Computed values

crystal; symmetry; case; method; remark; result
intermetallic Sc2RhSn6; Cmmm; -; r²SCAN; -; ΔE_f -0.43 eV atom⁻¹
Ba4TiP4 (barium titanium phosphide); P-43n; -; r2SCAN+rVV10; -; "theoretical density 4.19 g cm⁻³; ΔE vs. competing phases -26 meV per atom; cohesive energy 4.43 eV atom⁻¹"
MnP-type VAs (210); Pnma; -; r²SCAN; -; vacuum work function 4.57 eV
Nb5ZnSb2 (niobium zinc antimonide); I4/mcm; (110)-oriented surface; r²SCAN; -; surface energy γ 1.66 J/m²
TbBiO2Cl2; P4mm; -; r2SCAN+rVV10; 4f moments left out; net magnetization 0.00 μB per atom
Mg16GeC7; Fm-3m; -; r2SCANh; -; volume per atom 14.2 Å³/atom
Zr4BN2 (001); C2/m; -; r²SCAN; on (001), next to Zr; final-state energy for H2O dissociation onto adjacent sites (r2SCAN) -3.18 eV
L21 LuAu2In; -; neutral missing Au atom (VAu); r²SCAN; -; change in net spin moment caused by a single vacancy 0.00 μ_B